{"formula": "thermal ALD recipe for Ru on Ru(0001) (Ru(acac)3 dose, purge, N2O dose, purge)", "case": "doses: 10 Pa for 2 s then 100 Pa for 10 s, with 5 s purges, acac: acetylacetonate", "xc": "a mean-field microkinetic model on rev-vdW-DF2 (worse than guessing on published processes)", "remark": "this model missed its lab check; the model has no sink for the precursor's carbon, so any that stays limits growth; self-limited growth", "net Ru growth per cycle (300 °C) [atoms/nm²]": 1.4, "net Ru growth per cycle (400 °C) [atoms/nm²]": 1.4}